First-principles data

Within DFT-r2SCAN, BaAg₂SiS₄ [I222, no. 23] (remark: signs depend on the cell's orientation) is found to have a piezoelectric strain coefficient (d14) of 1.2 pC/N, a piezoelectric strain coefficient (d25) of -9.6 pC/N and a piezoelectric strain coefficient (d36) of 2.2 pC/N.
Within DFT-r2SCAN, Ag₂AlSbS₄ [P1, no. 1] (remark: signs depend on the cell's orientation) is found to have a piezoelectric strain coefficient (d11) of -15.4 pC/N, a piezoelectric strain coefficient (d12) of 1.0 pC/N, a piezoelectric strain coefficient (d13) of 1.6 pC/N, a piezoelectric strain coefficient (d14) of 12.2 pC/N, a piezoelectric strain coefficient (d15) of -1.3 pC/N and a piezoelectric strain coefficient (d16) of -11.2 pC/N.
Ba₂ZnSe₂F₂ [P-4m2, no. 115] was studied in DFT-r2SCAN (remark: signs depend on the cell's orientation), where its piezoelectric strain coefficient (d15) equals 0.3 pC/N and its piezoelectric strain coefficient (d31) equals -0.5 pC/N.
Within DFT-r2SCAN, ZrTi₂O₆ [P1, no. 1] (remark: signs depend on the cell's orientation) is found to have a piezoelectric strain coefficient (d11) of 1.0 pC/N, a piezoelectric strain coefficient (d12) of -3.8 pC/N, a piezoelectric strain coefficient (d13) of -1.1 pC/N, a piezoelectric strain coefficient (d14) of 2.0 pC/N, a piezoelectric strain coefficient (d15) of 0.6 pC/N and a piezoelectric strain coefficient (d16) of -1.0 pC/N.
MnGa₂Te₃S [P1, no. 1] was studied in r2SCAN+rVV10 and PBEsol+U (remark: signs depend on the cell's orientation), where its piezoelectric strain coefficient (d21) equals 2.0 pC/N, its piezoelectric strain coefficient (d22) equals -1.9 pC/N, its piezoelectric strain coefficient (d23) equals 0.5 pC/N, its piezoelectric strain coefficient (d24) equals -0.2 pC/N, its piezoelectric strain coefficient (d25) equals 0.9 pC/N and its piezoelectric strain coefficient (d26) equals -0.4 pC/N.
ZnGeAsP [I212121] was studied in DFT-r2SCAN (remark: signs depend on the cell's orientation), where its piezoelectric strain coefficient (d14) equals -1.1 pC/N, its piezoelectric strain coefficient (d25) equals -1.3 pC/N and its piezoelectric strain coefficient (d36) equals -2.1 pC/N.
Within DFT-r2SCAN, PZT 80/20 [Cm, no. 8] (remark: signs depend on the cell's orientation) is found to have a piezoelectric strain coefficient (d31) of 34.2 pC/N, a piezoelectric strain coefficient (d32) of 5.3 pC/N, a piezoelectric strain coefficient (d33) of -42.2 pC/N and a piezoelectric strain coefficient (d35) of 24.3 pC/N.
SnNbMoO6 [P42nm] was studied in r2SCAN+U and HSE06 (remark: signs depend on the cell's orientation), where its piezoelectric strain coefficient (d15) equals 5.7 pC/N, its piezoelectric strain coefficient (d31) equals 1.4 pC/N and its piezoelectric strain coefficient (d33) equals -0.9 pC/N.
Within r2SCAN+rVV10 and r2SCAN, KBiP₂Se₆ [P2₁, no. 4] (remark: signs depend on the cell's orientation) is found to have a piezoelectric strain coefficient (d14) of 6.1 pC/N, a piezoelectric strain coefficient (d16) of -34.9 pC/N, a piezoelectric strain coefficient (d21) of -11.2 pC/N, a piezoelectric strain coefficient (d22) of -68.8 pC/N, a piezoelectric strain coefficient (d23) of 36.8 pC/N and a piezoelectric strain coefficient (d25) of -3.4 pC/N.
SnV₄O₁₂ [C2, no. 5] was studied in DFT-r2SCAN (remark: signs depend on the cell's orientation), where its piezoelectric strain coefficient (d14) equals -4.3 pC/N, its piezoelectric strain coefficient (d16) equals 1.9 pC/N, its piezoelectric strain coefficient (d21) equals -8.6 pC/N, its piezoelectric strain coefficient (d22) equals 11.3 pC/N, its piezoelectric strain coefficient (d23) equals 1.2 pC/N and its piezoelectric strain coefficient (d25) equals -3.5 pC/N.
CoGa₂Se₄ [I-4, no. 82] was studied in r2SCAN and PBEsol+U (remark: signs depend on the cell's orientation), where its piezoelectric strain coefficient (d14) equals 1.8 pC/N, its piezoelectric strain coefficient (d15) equals 2.3 pC/N, its piezoelectric strain coefficient (d31) equals 1.1 pC/N and its piezoelectric strain coefficient (d36) equals 0.5 pC/N.
CaCo3(CO3)4 [P1] was studied in r2SCAN+U and HSE06 (remark: signs depend on the cell's orientation), where its piezoelectric strain coefficient (d21) equals -0.5 pC/N, its piezoelectric strain coefficient (d22) equals 2.8 pC/N, its piezoelectric strain coefficient (d23) equals -1.9 pC/N, its piezoelectric strain coefficient (d24) equals -10.7 pC/N, its piezoelectric strain coefficient (d25) equals 9.3 pC/N and its piezoelectric strain coefficient (d26) equals 7.2 pC/N.
Within DFT-r2SCAN, rubidium difluoroiodate [Pca2₁, no. 29] (remark: signs depend on the cell's orientation) is found to have a piezoelectric strain coefficient (d15) of 14.8 pC/N, a piezoelectric strain coefficient (d24) of 5.0 pC/N, a piezoelectric strain coefficient (d31) of 1.8 pC/N, a piezoelectric strain coefficient (d32) of -13.4 pC/N and a piezoelectric strain coefficient (d33) of 22.3 pC/N.
potassium octafluorotantalate [P6₃mc, no. 186] was studied in DFT-r2SCAN (remark: signs depend on the cell's orientation), where its piezoelectric strain coefficient (d15) equals 4.6 pC/N, its piezoelectric strain coefficient (d31) equals 3.7 pC/N and its piezoelectric strain coefficient (d33) equals -10.9 pC/N.
Within DFT-r2SCAN, CuCdGaS₃ [Cm, no. 8] (remark: signs depend on the cell's orientation) is found to have a piezoelectric strain coefficient (d11) of 4.0 pC/N, a piezoelectric strain coefficient (d12) of -1.7 pC/N, a piezoelectric strain coefficient (d13) of -2.2 pC/N, a piezoelectric strain coefficient (d15) of -1.3 pC/N, a piezoelectric strain coefficient (d24) of 2.9 pC/N and a piezoelectric strain coefficient (d26) of -6.0 pC/N.
half-Heusler ScNiBi [F-43m, no. 216] was studied in DFT-r2SCAN (remark: signs depend on the cell's orientation), where its piezoelectric strain coefficient (d14) equals -2.1 pC/N.
MgAl2O4 [P3m1] was studied in DFT-r2SCAN (remark: signs depend on the cell's orientation), where its piezoelectric strain coefficient (d15) equals -0.3 pC/N, its piezoelectric strain coefficient (d22) equals -0.4 pC/N, its piezoelectric strain coefficient (d31) equals -0.1 pC/N and its piezoelectric strain coefficient (d33) equals 0.3 pC/N.
Within DFT-r2SCAN, Ge₃Sb₄O₁₂ [I-43d, no. 220] (remark: signs depend on the cell's orientation) is found to have a piezoelectric strain coefficient (d14) of -1.9 pC/N.
Within DFT-r2SCAN, Ag3Mg2SbO6 [P3112] (remark: signs depend on the cell's orientation) is found to have a piezoelectric strain coefficient (d14) of 0.0 pC/N and a piezoelectric strain coefficient (d22) of 0.0 pC/N.
ordered Hf₀.₅Ti₀.₅O₂ [P1, no. 1] was studied in DFT-r2SCAN (remark: signs depend on the cell's orientation), where its piezoelectric strain coefficient (d21) equals -2.2 pC/N, its piezoelectric strain coefficient (d22) equals 5.8 pC/N, its piezoelectric strain coefficient (d23) equals 1.7 pC/N, its piezoelectric strain coefficient (d24) equals 0.8 pC/N, its piezoelectric strain coefficient (d25) equals 1.4 pC/N and its piezoelectric strain coefficient (d26) equals -1.6 pC/N.
Within r2SCAN and PBEsol+U, La6MnGe2S14 [P3] (remark: signs depend on the cell's orientation) is found to have a piezoelectric strain coefficient (d11) of 0.2 pC/N, a piezoelectric strain coefficient (d14) of -0.7 pC/N, a piezoelectric strain coefficient (d15) of -5.4 pC/N, a piezoelectric strain coefficient (d22) of -0.3 pC/N, a piezoelectric strain coefficient (d31) of -7.3 pC/N and a piezoelectric strain coefficient (d33) of 13.3 pC/N.
Within r2SCAN+rVV10 and r2SCAN, Ag3CuIn4Te8 [P-4] (remark: signs depend on the cell's orientation) is found to have a piezoelectric strain coefficient (d14) of 3.9 pC/N, a piezoelectric strain coefficient (d15) of -0.4 pC/N, a piezoelectric strain coefficient (d31) of 0.1 pC/N and a piezoelectric strain coefficient (d36) of 2.7 pC/N.
CeZrF₇ [P2₁, no. 4] was studied in r2SCAN+U and HSE06 (remark: signs depend on the cell's orientation), where its piezoelectric strain coefficient (d34) equals -0.9 pC/N and its piezoelectric strain coefficient (d36) equals 1.1 pC/N.
Within r2SCAN+U and HSE06, TiV₃O₈ [P1, no. 1] (remark: signs depend on the cell's orientation) is found to have a piezoelectric strain coefficient (d11) of 0.7 pC/N, a piezoelectric strain coefficient (d12) of -0.2 pC/N, a piezoelectric strain coefficient (d13) of 0.1 pC/N, a piezoelectric strain coefficient (d14) of 0.9 pC/N, a piezoelectric strain coefficient (d15) of -1.3 pC/N and a piezoelectric strain coefficient (d16) of -0.9 pC/N.
BiGaTeO₆ [P312, no. 149] was studied in DFT-r2SCAN (remark: signs depend on the cell's orientation), where its piezoelectric strain coefficient (d14) equals -4.7 pC/N and its piezoelectric strain coefficient (d22) equals 3.8 pC/N.
Within DFT-r2SCAN, CuSc₅S₈ [F-43m, no. 216] (remark: signs depend on the cell's orientation) is found to have a piezoelectric strain coefficient (d14) of 2.1 pC/N.
Ca₂VO₃(AsO₄) [Cm, no. 8] was studied in DFT-r2SCAN (remark: signs depend on the cell's orientation), where its piezoelectric strain coefficient (d11) equals -1.3 pC/N, its piezoelectric strain coefficient (d12) equals 0.3 pC/N, its piezoelectric strain coefficient (d13) equals 0.6 pC/N, its piezoelectric strain coefficient (d15) equals 1.1 pC/N, its piezoelectric strain coefficient (d24) equals -1.4 pC/N and its piezoelectric strain coefficient (d26) equals -1.2 pC/N.
Na4MgGe2Se6 [C2] was studied in DFT-r2SCAN (remark: signs depend on the cell's orientation), where its piezoelectric strain coefficient (d34) equals -2.1 pC/N and its piezoelectric strain coefficient (d36) equals 1.3 pC/N.
Within DFT-r2SCAN, Ca₂TiO(PO₄)₂ [Cc, no. 9] (remark: signs depend on the cell's orientation) is found to have a piezoelectric strain coefficient (d31) of 2.1 pC/N, a piezoelectric strain coefficient (d32) of 3.5 pC/N, a piezoelectric strain coefficient (d33) of -16.6 pC/N and a piezoelectric strain coefficient (d35) of 0.7 pC/N.
Within r2SCAN and PBEsol+U, Zn₂Fe₂OTe₃ [P-4m2, no. 115] (remark: signs depend on the cell's orientation) is found to have a piezoelectric strain coefficient (d15) of 18.7 pC/N and a piezoelectric strain coefficient (d31) of -7.6 pC/N.
Within DFT-r2SCAN, SnB4S7 [Pmn21] (remark: signs depend on the cell's orientation) is found to have a piezoelectric strain coefficient (d15) of 1.0 pC/N, a piezoelectric strain coefficient (d24) of 6.3 pC/N, a piezoelectric strain coefficient (d31) of 1.5 pC/N, a piezoelectric strain coefficient (d32) of 1.1 pC/N and a piezoelectric strain coefficient (d33) of 3.0 pC/N.
Within DFT-r2SCAN, CdBeSe₂ [I-42d, no. 122] (remark: signs depend on the cell's orientation) is found to have a piezoelectric strain coefficient (d14) of 2.2 pC/N and a piezoelectric strain coefficient (d36) of 1.3 pC/N.